Simulation summary

- PoSe2 (R-3m), [1-100] axis strained uniaxially by +2%: DFT (LDA) energy relative to the unstrained structure 1.723 meV/atom, applied uniaxial stress (σ > 0 for tension) 1.006 GPa